Simulation summary

a shorted capacitor of polar (Pca21) Hf0.5Zr0.5O2 (001) between V(111) electrodes, 8 cation planes thick, ordered alloy, bcc V strained to fit the film, abrupt single-domain model, polarization counted from cubic fluorite, at the interface that the polarization points away from
functional: r2SCAN+rVV10
remark: not checked against measurements; an electrode reconstructed
density of atomic contacts across the interface between film-side Zr and electrode-side V: 17.7 per nm²
length of the shortest contact between zirconium in the film and vanadium in the electrode: 2.93 angstrom
interatomic distance averaged over Zr(film)···V(electrode) contacts: 3.37 angstrom